compound & space group & system & method & remark & result \\
\hline
the reactant complex of the gas-phase abstraction MoH2Cp2 + F → MoHCp2 + HF & - & doublet & ωB97M-V//ωB97X-D3(BJ) & not checked against measurements & enthalpy at 298 K relative to the separated reactants -236.2 kJ/mol \\
solid Fe(C7H5Cl2)(C5H5) (C7H5Cl2 has SMILES ClC(Cl)=C[c-]1cccc1) & - & molecular solid, space group: P21/c, formula units per primitive cell: 4 & rev-vdW-DF2 & - & density 1.736 g/cm³; lattice constant along the unique axis 7.393 Å; lowest optical phonon wavenumber at Γ 27 cm-1 \\
amorphous In-Ga-Zn oxide (In:Ga:Zn = 2:1:2) & - & Zn atom (bonded to 4 O; 2.44 Å from the defect) at interstitial H (charge +1; as a hydroxyl; nearest metals Ga at 2.4 Å, Zn at 2.4 Å, Ga at 2.9 Å, Zn at 3.0 Å and In at 3.3 Å) & r2SCAN & not checked against measurements; a learned potential made the glass; without the cell's charged background, about 0.2 eV higher per unit of positive charge; with the core hole its sign may differ & initial-state Zn 1s binding-energy shift (relative to its element's mean in the defect-free film) -0.06 eV; initial-state Zn 1s binding-energy shift (relative to the same atom without the defect) -0.13 eV \\
amorphous Ga2O3 & - & Ga atom (bonded to 5 O; 3.76 Å from the defect) at interstitial H (charge -1; as H on metal; nearest metals Ga at 1.6 Å, Ga at 2.3 Å, Ga at 3.0 Å, Ga at 3.1 Å and Ga at 3.2 Å) & LAK on r2SCAN geometries & such values missed their lab check; a learned potential made the glass; usually not the lowest form at this charge & quadrupole coupling C_Q of ⁷¹Ga 9.0 MHz \\
ordered PbZr$_{0.5}$Ti$_{0.5}$O$_{3}$ & R3m, #160 & Re$_\text{Pb}$ defect, Wyckoff 3a site, 9-fold coordinated by O, mean neighbour distance 2.77 Å & HSE06 & this charge state isn't settled & distance from the Re atom to its nearest neighbour, O (charge +4) 1.66 Å; displacement of the Re atom from the lattice site (charge +4) 1.01 Å; distance from the Re atom to its nearest neighbour, O (charge +3) 1.65 Å; displacement of the Re atom from the lattice site (charge +3) 1.03 Å; distance from the Re atom to its nearest neighbour, O (charge 0) 2.01 Å; displacement of the Re atom from the lattice site (charge 0) 1.41 Å \\
TiN/Al$_{0.67}$Sc$_{0.33}$N/TiN stack in short circuit ((0001)-oriented wurtzite film, Ti-terminated (111) electrodes) & - & 8 cation planes thick, ordered alloy with zigzag chains of the rarer cation, rock-salt TiN strained to fit the film, abrupt single-domain model, polarized from bottom to top, with one added N atom in the layer of cation plane 3 from the bottom, one per 55 Å², neutral cell & r2SCAN+rVV10 & not checked against measurements; the electrode is strained by up to 5.6% & distance from the added N to the nearest Sc (after relaxation) 2.08 Å; distance from the added N to the nearest N (after relaxation) 1.48 Å; distance from the added N to the nearest Al (after relaxation) 1.84 Å \\
an O vacancy with added Se near the interface of amorphous Al2O3 on amorphous InGaZnO4 & - & 0.2 Å into the amorphous InGaZnO4 from interface 1 & HSE06 & one site in one model; the glass itself may hold the carrier; the passivant doesn't stay bonded at the defect; includes a wider rearrangement of the stack; its depth differs with its charge; this method missed its lab check & transition level above valence band of amorphous InGaZnO4 (+4/+2) 2.28 eV \\
amorphous In-Ga oxide (In:Ga = 1:2) & - & O atom (neighbours Ga at 1.81 Å (which has 4 O), Ga at 1.89 Å (6 O), In at 2.03 Å (5 O); 2.52 Å from the defect) at an O vacancy (charge 0; the missing O was bonded to 2 In and 2 Ga; nearest metals Ga at 1.8 Å, In at 1.8 Å, Ga at 2.2 Å, In at 2.8 Å and Ga at 3.5 Å), 1 eV broadening, energy scale calibrated to ZnO's measured peak & r2SCAN with half a core hole & such values missed their lab check; a learned potential made the glass; includes a lasting rearrangement of the glass & onset of the O K-edge absorption (where the cross-section reaches 0.25 Mb) 531.99 eV; centroid of the O K-edge absorption (over 528 to 548 eV) 539.54 eV; peak energy of the O K-edge absorption (1st of 2 peaks) 534.6 eV; peak energy of the O K-edge absorption (2nd of 2 peaks) 539.7 eV \\
β-Si$_{3}$N$_{4}$(0001) slab with 6.0 NH$_{2}$ and 6.0 NH surface sites per nm² & - & reaction Ga-N-H* + AlMe3 → Ga-N-AlMe2* + CH4 (next cycle's ligand exchange; following N-H* + GaMe3 → N-GaMe2* + CH4 and then N-GaMe2* + NH3 → N-GaMe(NH2)* + CH4 and then N-GaMe(NH2)* + NH3 → N-Ga(NH2)2* + CH4; the grafted Ga is bonded to one N and one NH2 of the surface), in-plane supercell area of 1.50 nm² & transition-state theory on RPBE//r2SCAN+rVV10 & r2SCAN+rVV10 missed its lab check on barriers & log10 of the rate of crossing the barrier in s⁻¹ (from the gas at 1 Torr, per free site, 400 °C) -3.8; log10 of the rate constant of crossing the barrier in s⁻¹ (from the adsorbed state, 100 °C) -3.9; log10 of the rate constant of crossing the barrier in s⁻¹ (from the adsorbed state, 200 °C) -0.1; log10 of the rate constant of crossing the barrier in s⁻¹ (from the adsorbed state, 300 °C) 2.3; log10 of the rate constant of crossing the barrier in s⁻¹ (from the adsorbed state, 400 °C) 4.0 \\
carbon (C) & Fd$\bar{3}$m, #227 & substitutional S on the C site at the 30° Shockley partial dislocation, Burgers vector 1/6⟨112⟩, line along ⟨110⟩, glide plane (111), core structure: glide set, with its core atoms paired along the line, one defect per 10.1 Å of line & r2SCAN & not checked against measurements & transition level above the bulk valence band (+2/+1, at the core) 0.17 eV; transition level above the bulk valence band (+1/0, at the core) 1.31 eV; transition level above the bulk valence band (0/-1, at the core) 3.93 eV; transition level above the bulk valence band (+2/+1, in the bulk) 1.87 eV; transition level above the bulk valence band (+1/0, in the bulk) 3.18 eV \\
niobium trialuminide (NbAl$_{3}$) & I4/mmm, #139 & vacancy-mediated cadmium diffusion, occupying the Al lattice site, associated with a missing Al atom & RPBE on r2SCAN geometries & not checked against measurements; activation energies built on it missed their lab check & migration barrier (within the (001) plane) 0.86 eV; upper bound on the migration barrier (in all three dimensions) 1.28 eV; top of the highest hop in which the guest moves (above the lowest guest-vacancy pair) 0.86 eV \\
gaseous AsH2(OH) & - & name: hydroxyarsine & binary-encounter-Bethe (BEB) theory on G0W0 levels//ωB97X-D3(BJ) & not checked against measurements & electron-impact ionization rate coefficient (Maxwellian electrons, kT = 2 eV) 1.6e-16 m³/s; electron-impact ionization rate coefficient (Maxwellian electrons, kT = 3 eV) 1.4e-15 m³/s; electron-impact ionization rate coefficient (Maxwellian electrons, kT = 5 eV) 9.4e-15 m³/s; electron-impact ionization rate coefficient (Maxwellian electrons, kT = 10 eV) 4.8e-14 m³/s \\
clean rhenium (0001) surface & - & ordered monolayer of the amine C10H6F17N (R-NH2 → RNH2*, R = 1H,1H,2H,2H-perfluorodecyl) & r2SCAN+rVV10 on rev-vdW-DF2 geometries & this kind of calculation missed its lab check & packing density with the lowest energy per molecule (out of 2.54, 3.05 and 3.81) 2.54 molecules/nm² \\
surface obtained by adding 4.8 S atoms per nm² to bare Mo(110) & - & recoil ejection of Mo from the surface, Mo kicked along the outward surface normal with 7.765 eV, bonded by 10 Mo-Mo and 1 Mo-S bonds, 1.83 Å beneath the topmost atom, 0.84 nm² supercell, T = 0 K, single trajectory & r2SCAN molecular dynamics & - & kinetic energy of the Mo along the normal (at 129.74 fs) 1.42 eV; kinetic energy of the Mo along the normal (at 163.71 fs) 0.89 eV; kinetic energy of the Mo along the normal (at 206.18 fs) 0.53 eV; kinetic energy of the Mo along the normal (at 261.39 fs) 0.32 eV; kinetic energy of the Mo along the normal (at 329.33 fs) 0.22 eV \\
a-InZnO (In:Zn = 1:5) & - & O atom (neighbours Zn at 1.94 Å (which has 4 O), Zn at 2.00 Å (4 O), Zn at 2.09 Å (5 O), In at 2.17 Å (5 O)), defect-free, melt-quenched sample 2, broadened by 1 eV, energy scale aligned to the experimental peak of ZnO & LAK with a full core hole on r2SCAN geometries & not checked against measurements; a learned potential made the glass & peak cross-section of the O K-edge absorption (1st of 4 peaks) 0.85 Mb; peak cross-section of the O K-edge absorption (2nd of 4 peaks) 0.74 Mb; peak cross-section of the O K-edge absorption (3rd of 4 peaks) 0.61 Mb; peak cross-section of the O K-edge absorption (4th of 4 peaks) 0.48 Mb \\
hydroxylated bixbyite Y2O3(111), with 3.1 bridging OH per nm² & - & reaction OH* + MeSO3H → O3SMe* + H2O (surface group's replacement), 1.94 nm² cell & r2SCAN+rVV10 & not checked against measurements; a barrierless path may exist; a higher saddle may lie on the way; a lower path may exist; the product isn't quite the equation's; the saddle covers only a later part of the step; the saddle covers only part of the step; the saddle may be that of another motion & reverse barrier (from the adsorbed products) 0.81 eV \\